DFT results

O2 adsorbed on Si-terminated tetragonal WSi2(112) precovered with 12.9 O per nm², 1.24 nm² cell
functional: r²SCAN+rVV10//rev-vdW-DF2
remark: the same calculation in rev-vdW-DF2 missed its lab check on clean surfaces; the surface itself rearranges; the layer rearranges into a higher form than its reference, and a lower one may exist; it may split as it lands; may include a further rebuilding of the surface
ΔE_ads (negative for stable adsorption): -2.90 eV

gallium(III) antimonide-I, O_{Sb}, μ_tot(q = +1) = 0 μB, μ_tot(q = 0) = 1 μB
functional: DD-r²SCAN
remark: one charge is never the lowest (negative U); from an extrapolated curve; such barriers missed their lab check, and real ones can be far lower
classical h⁺ capture barrier (CCD curve crossing, q_initial = 0): 0.01 eV